According to DFT (r2SCAN), MgZnScAs2 [P3m1] (remark: doubtful: the cell and its end members may not have kept one structure) has an energy of mixing from Mg2ScAs2 and Zn2ScAs2 in the P-3m1 structure of -7.977 meV/atom.